DFT results

Q: What does HSE06 hybrid DFT give for the (100) surface of tetragonal TlS (I4/mcm, tetragonal) (11.5 Å film)?
A: The electron affinity is 4.34 eV.

Q: What does r2SCAN+D3(BJ) give for F_N (next to 3 Hf, 2 Ti and 1 Zr) in triclinic ordered Hf1.25Zr0.25Ti0.5N (P1, triclinic) (1 in 12)?
A: The substitution energy is 0.66 eV.

Q: What does MS-PBEl give for monoclinic TaW2MoAs6 (Cm, monoclinic)?
A: The density of states within about 0.4 eV of the Fermi energy is 0.408 states/eV per atom.

Q: What does HSE06 hybrid DFT give for tetragonal AgCu2BiF8 (I422, tetragonal)?
A: The calculated energy gap between occupied and unoccupied states is 3.662 eV and the largest local magnetic moment (spin contribution) is 0.823 μB.

Q: What does r2SCAN+rVV10 give for Cd_Cu (site 1 of 2) in orthorhombic Cu3BiSe4 (Pmn2_1, orthorhombic) (1 in 12)?
A: The substitution energy is -0.72 eV.

Q: What does SCAN+rVV10 give for trigonal Au6GeBi2 (P-3m1, trigonal) (remark: doubtful: it includes the strain energy of another functional's geometry)?
A: The ΔE_f is 0.07 eV/atom.

Q: What does DFT (PBEsol) give for Vac_Pd^{0} (13-fold site) in monoclinic Pd3Ag2Al (C2/m, monoclinic) (36-atom cell, from the pure elements)?
A: The formation enthalpy is 1.53 eV.

Q: What does r2SCAN+SOC give for monoclinic Y3ScSi6Ge6 (Cm, monoclinic) (remark: doubtful: it includes the strain energy of another functional's geometry)?
A: The ΔE_f is -0.39 eV/atom.

Task: estimate the DFT (PBEsol) result for Nb_Sn in fluorite-type PtSn2 (Fm-3m, cubic) (1 in 16) (remark: doubtful).
Answer: substitution energy 0.39 eV

Task: estimate the SCAN result for Pb substituting for Sn (next to 3 Ge and 1 Si) in SnGe4Si (Pm) (1 in 4) (remark: doubtful: it includes the strain energy of another functional's geometry).
Answer: substitution energy 0.54 eV

Task: estimate the DFT (PBEsol) result for orthorhombic MnFeCo20Ni2 (Amm2, orthorhombic) (remark: doubtful).
Answer: net spin moment 1.29 μ_B/atom

Q: What does mBEEF give for tetragonal SrMgPdSi2 (I-4m2, tetragonal)?
A: The density of states within about 0.2 eV of the Fermi energy is 0.293 states/eV per atom.

Q: What does r2SCAN+rVV10 give for Vac_Si^{0} (site 1 of 2) in tetragonal Y8Si5As (I-4, tetragonal) (28-atom cell, from the pure elements)?
A: The formation enthalpy is 2.85 eV.

Task: estimate the DFT (PBEsol) result for In_Sn (next to 2 S and 4 Se) in triclinic ordered Pb2SnS1.5Se1.5 (P1, triclinic) (1 in 4).
Answer: substitution energy 0.25 eV

Task: estimate the r2SCAN meta-GGA result for a neutral Hf interstitial in Hf4Bi2AsP (P-3m1) (32-atom cell).
Answer: density of states within about 0.4 eV of the Fermi energy 0.343 states/eV per atom

Q: What does r2SCAN meta-GGA give for the (11-20) surface of rhombohedral Cs3K2AuAs2 (R-3m, rhombohedral) (14.9 Å film)?
A: The electron affinity is 1.64 eV.